Calculated properties

1. Nb$_{4}$W$_{2}$C$_{5}$ (C2, monoclinic): SevenNet-l3i5 (machine-learned potential) formation energy -0.33 eV per atom
2. Bi$_{4}$As$_{4}$Se$_{8}$TeS$_{3}$ (Pm, monoclinic): rev-vdW-DF2 formation energy -0.23 eV per atom
3. Pd2Te3 (R-3m): PET-OMat-S (machine-learned potential) formation energy -0.33 eV per atom
4. Zr$_{3}$Ti$_{3}$SiAs$_{2}$ (P$\bar{6}$2m, hexagonal): hybrid DFT (HSE06) (remark: doubtful: it includes the strain energy of another functional's geometry) formation energy -1.10 eV per atom
5. PbCuF$_{4}$ (C2/m, monoclinic): DFT (r2SCAN) (remark: doubtful: it includes the strain energy of another functional's geometry) formation energy -2.15 eV per atom
6. Ta$_{4}$Mo$_{5}$ (I4/mmm, tetragonal): hybrid DFT (HSE06) (remark: doubtful: it includes the strain energy of another functional's geometry) formation energy -0.13 eV per atom
7. TaSn$_{3}$SSe$_{7}$ (Pm, monoclinic), ultrathin sheet, 1 layer: HSE06+D3(BJ) (remark: doubtful: it includes the strain energy of another functional's geometry) formation energy -0.40 eV per atom
8. imiterite (Ag2HgS2) (P21/c): DFT (r2SCAN) formation energy -0.18 eV per atom
9. CaAg$_{2}$GaS$_{4}$ (I$\bar{4}$2m, tetragonal): DFT-PBEsol formation energy -0.79 eV per atom
10. Fe$_{14}$CoNi (I4/mmm, tetragonal): vdW-DF2 formation energy 0.00 eV per atom
11. InGa3BNP4 (Cm): DFT (r2SCAN) (remark: doubtful: it includes the strain energy of another functional's geometry) formation energy -0.29 eV per atom
12. MnAu$_{4}$Ag (P4/mmm, tetragonal): MACE-MPA-0 (machine-learned potential) (remark: not the ground state) formation energy -0.07 eV per atom